Computed values

amorphous Ti50Te50 oxide
functional: r2SCAN+rVV10
remark: a learned potential made the glass
density ρ: 4.739 g/cm3
modulus of elasticity in tension: 63.9 GPa
cation coordination number (mean): 4.71
average bond distance: 1.932 Å
energy of formation: -2.19 eV atom⁻¹

a-TiO2-GeO2-Ta2O5 (31.4 mol% GeO2 and 4.7 mol% Ta2O5, balance TiO2)
functional: r2SCAN+rVV10
remark: a learned potential made the glass
density ρ: 4.357 g/cm3
modulus of elasticity in tension: 92.5 GPa
cation coordination number (mean): 5.08
average bond distance: 1.886 Å
energy of formation: -2.79 eV atom⁻¹

a-Ta2O5-TiO2-HfO2 (45.6 mol% TiO2 and 7.4 mol% HfO2, balance Ta2O5)
functional: r2SCAN+rVV10
remark: a learned potential made the glass
density ρ: 6.618 g/cm3
modulus of elasticity in tension: 93.5 GPa
cation coordination number (mean): 5.58
average bond distance: 1.952 Å
energy of formation: -3.13 eV atom⁻¹

a-Ge0.5Ti0.5O2
functional: r2SCAN+rVV10
remark: a learned potential made the glass
density ρ: 3.866 g/cm3
modulus of elasticity in tension: 69.3 GPa
cation coordination number (mean): 4.69
average bond distance: 1.826 Å
energy of formation: -2.48 eV atom⁻¹

amorphous Si32Ge13Te55
functional: r2SCAN+rVV10
remark: a learned potential made the glass
density ρ: 4.531 g/cm3
modulus of elasticity in tension: 25.8 GPa
mean coordination number: 2.88
average bond distance: 2.538 Å
energy of formation: 0.0438 eV atom⁻¹

a-Si0.7Al0.24B0.06OxNy (N/(N+O) = 0.68)
functional: r2SCAN+rVV10
remark: a learned potential made the glass
density ρ: 2.924 g/cm3
modulus of elasticity in tension: 196 GPa
cation coordination number (mean): 3.99
average bond distance: 1.740 Å
energy of formation: -1.65 eV atom⁻¹

a-Zr0.62Hf0.38OxNy (N/(N+O) = 0.43)
functional: r2SCAN+rVV10
remark: a learned potential made the glass
density ρ: 7.276 g/cm3
modulus of elasticity in tension: 156 GPa
cation coordination number (mean): 6.08
average bond distance: 2.152 Å
energy of formation: -2.78 eV atom⁻¹

a-Si0.81Ca0.19OxNy (N/(N+O) = 0.38)
functional: r2SCAN+rVV10
remark: a learned potential made the glass
density ρ: 2.714 g/cm3
modulus of elasticity in tension: 102 GPa
cation coordination number (mean): 4.38
average bond distance: 1.881 Å
energy of formation: -2.26 eV atom⁻¹

amorphous Zr48Al31Hf21 oxide
functional: r2SCAN+rVV10
remark: a learned potential made the glass
density ρ: 5.747 g/cm3
modulus of elasticity in tension: 144 GPa
cation coordination number (mean): 5.81
average bond distance: 2.041 Å
energy of formation: -3.54 eV atom⁻¹

a-Se42As35Ge23
functional: r2SCAN+rVV10
remark: a learned potential made the glass
density ρ: 4.430 g/cm3
modulus of elasticity in tension: 20.2 GPa
mean coordination number: 2.82
average bond distance: 2.433 Å
energy of formation: -0.0638 eV atom⁻¹

a-In0.39Sn0.39Zn0.22O1.585
functional: r2SCAN+rVV10
remark: a learned potential made the glass
density ρ: 6.578 g/cm3
modulus of elasticity in tension: 119 GPa
cation coordination number (mean): 5.53
average bond distance: 2.096 Å
energy of formation: -1.75 eV atom⁻¹

a-In2O3-HfO2-ZrO2 (35.6 mol% HfO2 and 16.3 mol% ZrO2, balance In2O3)
functional: r2SCAN+rVV10
remark: a learned potential made the glass
density ρ: 7.328 g/cm3
modulus of elasticity in tension: 115 GPa
cation coordination number (mean): 5.84
average bond distance: 2.141 Å
energy of formation: -2.51 eV atom⁻¹

Fe33Co29B19Nb19 amorphous alloy
functional: r2SCAN
remark: a learned potential made the glass
density ρ: 8.004 g/cm3
mean coordination number: 12.1
average bond distance: 2.533 Å
energy of formation: -0.0175 eV atom⁻¹

a-Al2O3-HfO2-ZrO2 (42.6 mol% HfO2 and 10.3 mol% ZrO2, balance Al2O3)
functional: r2SCAN+rVV10
remark: a learned potential made the glass
density ρ: 5.564 g/cm3
modulus of elasticity in tension: 165 GPa
cation coordination number (mean): 5.30
average bond distance: 1.945 Å
energy of formation: -3.41 eV atom⁻¹

a-Te64.5As24Ge11.5
functional: a learned potential
density ρ: 5.319 g/cm3
total atom concentration: 29.49 atoms/nm³
mean coordination number: 2.594

a-La2O3-HfO2-Sc2O3 (37.4 mol% HfO2 and 6.5 mol% Sc2O3, balance La2O3)
functional: r2SCAN+rVV10
remark: a learned potential made the glass
density ρ: 6.770 g/cm3
modulus of elasticity in tension: 92.5 GPa
cation coordination number (mean): 6.45
average bond distance: 2.365 Å
energy of formation: -3.73 eV atom⁻¹